Q: What does r2SCAN+rVV10 give for a (0001)-oriented surface of Bi7 Cl2 Se2 Te8 (R-3m, No. 166)?
A: The surface energy is 0.11 J m⁻².

Q: What does r²SCAN give for a (101)-oriented surface of hafnium carbodiimide (P42/mnm, No. 136)?
A: The surface energy is 0.37 J m⁻².